Computed values

Q: What does r2SCAN give for monoclinic intermetallic HfMo7 (C2/m, No. 12)?
A: The volume is 16.1 Å³ per atom.

Task: estimate the r2SCAN result for CsAsSe2 (P21/c).
Answer: bulk modulus 12 GPa

Task: estimate the r2SCAN result for hexagonal iridium tin telluride Ir2SnTe (P-6m2, No. 187).
Answer: shear modulus 59 GPa and Young's modulus 158 GPa

Q: What does r2SCAN give for orthorhombic iron cobalt phosphide FeCoP (Pnma, No. 62) (elements: metals)?
A: The energy of the cheapest swap of two unlike atoms is 0.38 eV.

Task: estimate the r2SCAN result for the (0001) surface plane of rhombohedral lanthanum iridium oxide La7IrO12 (R-3, No. 148).
Answer: ionization potential 4.80 eV

Task: estimate the the study of doping limits (r2SCAN, against HSE06's band edges) result for rhombohedral SnGeSe2 (R3m, No. 160).
Answer: p-type doping limit above the valence-band top -0.38 eV and n-type doping limit below the conduction-band bottom 0.45 eV

Task: estimate the r2SCAN+rVV10 result for the (01-12) surface plane of rhombohedral TlBO2 (R-3c, No. 167).
Answer: surface energy 0.30 J/m²

Q: What does r2SCAN give for hexagonal Hf3B2Te (P6_3/mmc, No. 194)?
A: The volume is 17.1 Å³ per atom.

Task: estimate the vdW-DF3-opt2 result for rhombohedral indium tantalum sulfide In3Ta2S4 (R-3m, No. 166).
Answer: volume 21.5 Å³ per atom

Q: What does PBEsol give for an isolated Cu solute atom in hexagonal uranium boride UB2 (P6/mmm, No. 191)?
A: The heat of solution of Cu is 2.84 eV, the heat of solution of Cu at saturation is 2.84 eV, the change of volume by one atom of Cu is -1.4 Å³ and the excess of the heat at saturation over that from the element is 0.00 eV.

Q: What does r2SCAN+rVV10 give for hexagonal TiH6C2P2O6 (P6_3, No. 173)?
A: The shear modulus is 11 GPa and the Young's modulus is 25 GPa.

Q: What does r2SCAN give for hexagonal Zr4C3Bi (P6_3/mmc, No. 194)?
A: The bulk modulus is 163 GPa.

Task: estimate the r2SCAN result for tetragonal manganese vanadium nitride Mn4VN5 (I-4, No. 82).
Answer: energy of formation -0.67 eV per atom

Q: What does HSE06 give for rhombohedral Si4N5 (R-3, No. 148)?
A: The calculated least direct gap is 4.55 eV.

Task: estimate the r2SCAN result for the (10-10) surface plane of hexagonal Zn3BN3 (P6_3/mmc, No. 194).
Answer: surface energy 0.93 J/m²

Q: What does r2SCAN give for HfNbB4 (Cmcm)?
A: The calculated band gap is 0.00 eV.

Task: estimate the r2SCAN result for monoclinic Be2Y2CaSi2O10 (P2_1/c, No. 14).
Answer: bulk modulus 145 GPa

Task: estimate the r2SCAN result for rhombohedral sodium tantalum boride NaTaB3 (R-3m, No. 166).
Answer: net moment 0.00 μB per atom

Q: What does r2SCAN give for monoclinic Mg4Cs2SiF14 (C2/m, No. 12)?
A: The density is 3.86 g/cm³, the energy above competing phases is 33 meV/atom and the cohesive energy is 4.83 eV/atom.

Q: What does r2SCAN give for the (11-21) surface plane of hexagonal intermetallic SrPt3Al2 (P6/mmm, No. 191)?
A: The work function is 3.96 eV.

Q: What does r2SCAN+D4 give for Al2SiS2 (P-3m1)?
A: The net moment is 0.00 μB per atom.

Q: What does r2SCANh give for TiSn3O8 (Immm)?
A: The volume is 11.6 Å³ per atom.

Q: What does r2SCAN+rVV10 give for the (101) surface of Rb4K4Hg3CdTe4 (P4mm)?
A: The surface energy is 0.31 J/m².

Q: What does HSE06 give for rhombohedral YCs2Sb4O12F (R-3, No. 148)?
A: The calculated least direct gap is 4.17 eV.